Calculated properties

Task: estimate the HSE result for the O adatom defect in free-standing monolayer WSi2N4 (remark: such sites, shapes and spins missed their lab check).
Answer: height of oxygen above the surface atomic plane of the 2D layer (charge state 0) 2.34 angstrom, Bader charge on O (q = 0) -1.58 e, net spin polarization N_↑ − N_↓ in the -1 charge state 1 μ_B, O–Si bond length to the nearest neighbor (q = -1) 1.53 angstrom, height of oxygen above the surface atomic plane of the 2D layer (charge state -1) 2.35 angstrom and Bader charge on O (q = -1) -1.60 e

Task: estimate the HSE result for an adatom of O on free-standing monolayer SnS (puckered) (remark: such sites, shapes and spins missed their lab check).
Answer: height of oxygen above the surface atomic plane of the 2D layer (charge state +1) 1.25 angstrom, Bader charge on O (q = +1) -1.25 e, net spin polarization N_↑ − N_↓ in the 0 charge state 0.0 μ_B, O–Sn bond length to the nearest neighbor (q = 0) 1.92 angstrom, height of oxygen above the surface atomic plane of the 2D layer (charge state 0) 1.27 angstrom and Bader charge on O (q = 0) -1.26 e